Simulation summary

We ran RPBE at r2SCAN's lattice on P on Si's site next to a vacancy of Si in 3C-SiC (space group F-43m) (3C polytype, charge -1, Cs symmetry) and found that its bond length P-C (the shortest at the defect) is 1.714 Å.